Calculated properties

DFT-HSE06 gives an Al<sub>Cu</sub> center in H<sub>2</sub>CuSe<sub>2</sub>O<sub>6</sub> (P2<sub>1</sub>/c) (on 1 of 4 sublattice sites) (remark: not the ground state; doubtful: it includes the strain energy of another functional's geometry) a substitution energy of -3.67 eV.
HSE12s gives Mg<sub>4</sub>MnPd<sub>5</sub> (P4/mmm) (remark: not the ground state) a calculated band gap of 0.00 eV.
DFT-PBEsol predicts that a (010) surface slab of VMo<sub>3</sub> (thickness ≈ 9 Å, indexed as {110} in the underlying cubic cell) has a lattice parameter a of 3.089 Å, a lattice constant b of 8.727 Å, an average nearest-neighbour interatomic distance of 2.601 Å and a height difference Δz between the highest and lowest atoms of 6.424 Å.
optPBE-vdW predicts that brannerite UTi<sub>2</sub>O<sub>6</sub> (110) (film thickness 13.7 Å) has a max. atomic spin moment m<sub>s</sub> of 1.804 Bohr magnetons.
WC predicts that the (11-20) surface of LaPbSbO6 (P312) (8.2 Å film) has an electron affinity χ of 5.08 eV.
mTASK gives a Ge<sub>B</sub> center in LiBC<sub>4</sub>N<sub>4</sub> (P-43m) (on 1 of 4 sublattice sites) a net spin magnetisation per cell of 1 Bohr magnetons and a max. atomic spin moment m<sub>s</sub> of 0.132 Bohr magnetons.
r²SCAN+rVV10 predicts that MnPtS<sub>4</sub> (P2/m) has an arithmetic mean of the Voigt and Reuss shear moduli of 26.38 GPa, a VRH Young's modulus of 65.06 GPa, a max. atomic spin moment m<sub>s</sub> of 3.204 Bohr magnetons and a Poisson's ratio ν<sub>H</sub> in the Hill approximation of 0.233.
DFT-PBEsol gives a neutral Ti vacancy in Ti2MoAu (Fm-3m) (32-atom cell, from the pure elements) a formation enthalpy of 2.65 eV.